Crystal  Symmetry  Functional  Mixing energy relative to AgAlTe$_{2}$ and AgAlSe$_{2}$ in the Pmn21 structure [meV atom⁻¹]
Al$_{2}$Ag$_{2}$TeSe$_{3}$  No. 6  MS1  12.35